Calculated properties

Q: What does r2SCAN meta-GGA give for an additional niobium atom in the amorphous Cu50Zr50 matrix (atom relaxed after insertion at the largest voids, unweighted mean over sites) (remark: a learned potential made the glass)?
A: The electrons lost by Nb at the lowest-barrier hop's transition state (Bader analysis) is -0.45 e, the VB(Nb) at the TS of the lowest-Ea hop is 21.0 Å³, the magnetic moment of Nb at the easiest hop's saddle is 0 μ_B and the closest-atom distance from Nb at the transition state of the lowest-barrier diffusion hop is 2.46 Å.